When Nb6SbSi (Pm-3) is calculated with r²SCAN, the ΔE_f is -0.36 eV atom⁻¹.
We ran r²SCAN on CsBa3La4Au12Zn4 (P6/mmm) and found that its volume is 26.6 Å³ per atom.
When KCuZrS3 (Cmcm) is calculated with the study of doping limits (r2SCAN+rVV10, against HSE06's band edges), the E_F − E_V at the p-type doping limit is -0.59 eV and the E_C − E_F at the n-type doping limit is -0.15 eV.
We ran DD-r2SCANH with spin-orbit coupling on Al2CuN4P (Pmn21) and found that its calculated bandgap energy is 4.52 eV.
When F8H2KY3 (F-43m) is calculated with HSE06, the net spin moment is 0.00 μB per atom.
When CrB-type BV (Cmcm) is calculated with r²SCAN, the G is 247 GPa and the modulus of elasticity is 577 GPa.
We ran r2SCAN+rVV10 on Ce2O2S (P-3m1) and found that its volume is 18.8 Å³ per atom.
We ran r²SCAN on NaCuAl2S4 (Pmn21) and found that its ΔE_f is -1.14 eV atom⁻¹.